Computed values

formula & symmetry & case & method & distance from the Co atom to its nearest neighbour, Se (charge +2) [Å] & distance from the Co atom to its nearest neighbour, Se (charge 0) [Å] \\
\hline
monoclinic arsenic triselenide (As2Se3) & C2/m, No. 12 & Co at an interstitial site & DD-RSH-CAM & 2.56 & 2.48 \\